DFT results

When aluminum-site silicon (Si_Al) in monoclinic CuAl (C2/m, monoclinic) (Al(4i) site with dNN = 2.43 Å (to Cu), cell angle β = 125°) is calculated with RPBE (remark: not checked against measurements), the defect formation energy relative to the lowest-energy Si site at the Cu-rich limit where a native defect becomes spontaneous is 0.10 eV, the defect formation energy relative to the lowest-energy Si site at the Al-rich limit where a native defect becomes spontaneous is 0.27 eV and the formation energy relative to the most stable Si site, at the midpoint of the chemical potential range is 0.10 eV.